DFT results

At the LDA on r2SCAN+rVV10 geometries level, an MFM capacitor at V = 0 (film: Pca21 Hf0.5Zr0.5O2 (001), both electrodes: TaN (111) with Ta termination) (film of 8 cation layers, ordered alloy, rock-salt TaN strained to the film lattice, abrupt monodomain model, polarization zero in cubic fluorite, O deficit of 1/2 per outermost cation at the top interface, polarization pointing toward the top interface) (remark: not checked against measurements; an electrode reconstructed; an electrode reconstructed in the reference capacitor) shows a ΔΦ_Bn (top interface, vs. stoichiometric interface) of -1.11 eV.
According to transition-state theory on PBEsol with r2SCAN+rVV10's prefactor, a single In atom adsorbed on W(100) (remark: the same calculation in r2SCAN+rVV10 missed its lab check on barriers; the prefactor is assumed, and may be tenfold off) has a single-path rate of place exchange between adatom and surface atom at 25 °C of 1.1e-14 s⁻¹, a single-path rate of place exchange between adatom and surface atom at 100 °C of 2.4e-09 s⁻¹, a single-path rate of place exchange between adatom and surface atom at 250 °C of 0.0029 s⁻¹ and a single-path rate of place exchange between adatom and surface atom at 400 °C of 6.7 s⁻¹.
According to DFT (r2SCAN), a Re dopant on a Ga site in β-gallium sesquioxide [#12] (on Ga bonded to 6 O at 2.00 Å on average, magnetization 0 μB per cell at charge +4 and 1 μB per cell at charge +3, not the lowest-energy form at charge +4) (remark: one charge would lose its carrier to a band; such energies were too low in their lab check) has a vertical emission energy for recombination of a conduction band electron with the defect in charge state +4 of 2.26 eV.
According to r2SCAN on HSE06 geometries, Sc on Al's site next to a vacancy of N in wurtzite AlN [P63mc] (charge -1, spin 1, about Cs symmetry, nucleus: Al with 3 N at 1.92 to 1.94 Å, 2.87 Å from the atom with the most spin, mean of 2 alike) has an e²qQ/h of ²⁷Al of -3.34 MHz and a Voronoi spin population of the atom of 0.238 electrons.
At the r2SCAN with semicore states level, an In atom (bonded to 7 O at 2.11 to 2.64 Å) in In-Ga-O in the amorphous phase (In:Ga at. ratio 3:1) (non-defective cell, melt-quench realization 7) (remark: such values missed their lab check, which had only other elements; a learned potential made the glass) shows an indium-115 quadrupolar coupling C_Q of 287 MHz.
At the rev-vdW-DF2 level, the band of the O-H stretch of weakly hydrogen-bonded OH bonded to Si (the higher in wavenumber of 2 such; 2 modes per cell) at the reacting site before the step O-H* + Ir(EtCp)(cod) → O-Ir(cod)* + EtCpH (cod = 1,5-cyclooctadiene) on (101) surface of α-cristobalite SiO2 with 4.9 Q³ silanols/nm² (1.6 nm² per periodic cell) shows an avg. bond length (stretching bonds) of 0.976 angstrom.
According to r2SCAN ΔSCF, an O atom (neighbours Zn at 1.90 Å (which has 4 O), Zn at 2.02 Å (4 O), In at 2.11 Å (6 O), In at 2.20 Å (6 O)) in amorphous In-Ga-Zn oxide (In:Ga:Zn = 1:1:2) (defect-free, quenched sample 7) (remark: not checked against measurements; a learned potential made the glass) has an O 1s XPS binding energy shift vs. the mean over O atoms in the defect-free film of -0.13 eV.
At the LAK on r2SCAN geometries level, an H atom (neighbours Ga at 1.62 Å (which has 2 O), In at 2.06 Å (5 O); nearest O at 2.36 and 2.48 Å) at an O vacancy with one H 2.8 Å away (charge 0; as H on metal; the missing O was bonded to 2 In and 1 Ga; the metals nearest to the vacant site are Ga at 1.8 Å, Ga at 2.3 Å, In at 2.4 Å, Zn at 2.5 Å and In at 2.9 Å) in amorphous In-Ga-Zn-O (In:Ga:Zn = 4:2:3) (remark: not checked against measurements; a learned potential made the glass; it may ionize in a larger cell; this form is never the stable one in HSE06) shows a one-third of the trace of the ¹H hyperfine tensor of 143 MHz, an A_min(¹H) (hyperfine principal value of smallest magnitude) of 139 MHz, a principal ¹H hyperfine coupling constant of intermediate magnitude of 141 MHz and a ¹H hyperfine coupling tensor principal component (largest in magnitude) of 151 MHz.
At the r2SCAN+rVV10 on rescaled rev-vdW-DF2 geometries level, subsurface Cl_i in Ru(10-11) (1.5 Cl/nm², most stable site at a depth of 2.15–4.3 Å) (remark: the same calculation in rev-vdW-DF2 missed its lab check on pure metals; metastable, as a structure with a displaced host atom lies over 1 eV lower) shows a solution energy E_sol of Cl relative to HCl(g) − ½ H2(g) (E_sol < 0 exothermic) of 7.17 eV and a relative energy vs. surface Cl of 9.16 eV.
According to RPBE//r2SCAN+rVV10, the reaction O-H* + Ga(NMe2)3 → O-Ga(NMe2)2* + HNMe2 (first ligand exchange) on hydroxylated wz-ZnO(0001) with 5.6 bridging OH per nm² (in-plane supercell area 1.08 nm²) (remark: r2SCAN+rVV10 missed its lab check on barriers; a higher saddle may lie on the way; a more strongly bound state lies off this path; the polar slab has an unscreened field) has an activation energy from the adsorbed state of 0.44 eV.
At the HSE06 ΔSCF on r2SCAN+rVV10 geometries level, a surface O atom (bonded to 2 Hf; 0.7 Å below the adsorbate-free surface's top heavy atom) beside the adsorbed product of the step O-H* + O-MoO2Cl* → (O)2MoO2* + HCl (earlier: MoO2Cl2 binds at O-H and loses Cl as HCl) on hydroxylated monoclinic HfO2(-111), with 2.3 terminal OH and 2.3 bridging OH per nm² (coverage 0.76 per nm²) (remark: its lab check passed, but had no case like this; the product may have lower forms) shows a BE(O 1s) relative to E_vac of the surface prior to adsorption (single-line experimental calibration) of 534.17 eV and a ΔBE(O 1s) vs. the substrate peak of -1.02 eV.
According to DD-RSH-CAM, a Sr dopant on a Ga site in cubic gallium monophosphide has a shortest Sr–P separation, defect charge +1 of 2.78 angstrom, an off-centre displacement of the Sr atom at charge +1 of 1.11 angstrom, a shortest Sr–P separation, defect charge 0 of 2.71 angstrom, an off-centre displacement of the Sr atom at charge 0 of 0.93 angstrom, a shortest Sr–P separation, defect charge -1 of 2.70 angstrom and an off-centre displacement of the Sr atom at charge -1 of 0.82 angstrom.